ωB97M-V//ωB97X-D3(BJ) gives the gas-phase dissociative electron attachment e⁻ + InMe(PH3) → In(PH3) + CH3⁻ (remark: not checked against measurements) a 0 K thermochemical limit for the reaction of 2.28 eV.

r2SCAN-D4//ωB97X-D3(BJ) gives the gas-phase dissociative electron attachment e⁻ + P2H4 → PH2PH⁻ + H (parent molecule: diphosphane) (remark: not checked against measurements) a 0 K thermochemical limit for the reaction of 1.71 eV.

PBE0-D3(BJ)//ωB97X-D3(BJ) predicts that the dissociation of an isolated ZrCl2I molecule into ZrCl2 and I⁻ upon capture of a free electron (remark: not checked against measurements) has a 0 K thermochemical limit for the reaction of 0.80 eV.

ωB97M-V//ωB97X-D3(BJ) gives the gas-phase dissociative ionization e⁻ + CH2FCF2 → CH2=CF2 + F⁺ + 2 e⁻ (parent molecule: 1,1,2-trifluoroethyl radical) (remark: not checked against measurements) a 0 K thermochemical limit for the reaction of 19.39 eV.

PBE0-D3(BJ)//ωB97X-D3(BJ) gives the gas-phase dissociative electron attachment e⁻ + Si(iPr)Cl2 → SiCl2⁻ + iPr (remark: not checked against measurements) a 0 K thermochemical limit for the reaction of 0.54 eV.

CCSD(T)//ωB97X-D3(BJ) gives the dissociation of an isolated GeHF2Cl molecule into GeHFCl and F⁻ upon capture of a free electron (remark: not checked against measurements) a 0 K thermochemical limit for the reaction of 2.15 eV.

B2GP-PLYP-D3(BJ)//ωB97X-D3(BJ) predicts that the gas-phase electron-impact dissociative ionization CF2Cl + e⁻ → Cl⁺ + CF2 + 2e⁻ (remark: not checked against measurements) has a 0 K thermochemical limit for the reaction of 14.98 eV.

r2SCAN-D4//ωB97X-D3(BJ) predicts that the gas-phase dissociative electron attachment e⁻ + ZrF(OH)2 → ZrF(OH) + OH⁻ (remark: not checked against measurements; a ground state's spin is unsure) has a 0 K thermochemical limit for the reaction of 3.99 eV.

r2SCAN-D4//ωB97X-D3(BJ) gives the gas-phase ion-pair formation e⁻ + SiCl3(dmae) → SiCl3⁻ + dmae⁺ (rearranged) + e⁻ (dmae: 2-dimethylaminoethoxo) (remark: not checked against measurements) a 0 K thermochemical limit for the reaction of 7.05 eV.

B2GP-PLYP-D3(BJ)//ωB97X-D3(BJ) predicts that the dissociation of an isolated SnHBr molecule into SnH and Br⁻ upon capture of a free electron (remark: not checked against measurements) has a 0 K thermochemical limit for the reaction of 0.10 eV.

B2GP-PLYP-D3(BJ)//ωB97X-D3(BJ) gives the gas-phase DEA channel AsO(OH) + e⁻ → AsO + OH⁻ (remark: not checked against measurements) a 0 K thermochemical limit for the reaction of 2.15 eV.

ωB97M-V//ωB97X-D3(BJ) gives the gas-phase ion-pair formation e⁻ + SiHClBr → SiHCl⁺ + Br⁻ + e⁻ (remark: not checked against measurements) a 0 K thermochemical limit for the reaction of 8.37 eV.